DFT results

With HISS, we obtain for interstitial H near the interface of amorphous HfO2 on amorphous In3GaZn2O8 (0.1 Å into the amorphous HfO2 from interface 2, bonded to 1 O at charge +1, bonded to 1 Hf + 1 In at charge -1) (remark: one site in one model; one charge is only metastable; its depth differs with its charge; the same calculation in HSE06 missed its lab check) a transition level above valence band of amorphous In3GaZn2O8 (+1/-1) of 3.84 eV.
With HSE06, we obtain for oxygen vacancy (V_O) close to the interface between amorphous Al2O3 and amorphous In3GaZn2O8 (2.6 Å into the amorphous In3GaZn2O8 from interface 1, at a site bonded to 3 In + 1 Zn) (remark: one site in one model; a metastable level; the glass itself may hold the carrier; the defect moves or rebonds away from this site; not converged with the cell's size; a lower structure may be missing; this method missed its lab check) a transition level above valence band of amorphous In3GaZn2O8 (+2/+1) of 2.20 eV, a transition level below conduction band of amorphous In3GaZn2O8 (+2/+1) of 0.06 eV, a transition level above valence band of amorphous Al2O3 (+2/+1) of 2.04 eV and a transition level below conduction band of amorphous Al2O3 (+2/+1) of 3.39 eV.